Calculated properties

Crystal & Space group & Functional & Result \\
\hline
Li8PbO6 & R-3 & SevenNet-l3i5+D3(BJ) (machine-learned potential) & formation energy -1.82 eV/atom \\
AuAgIn & F-43m, no. 216 & r2SCAN & density of states N(E) averaged over approximately E$_F$ ± 0.2 eV 0.374 states/eV per atom \\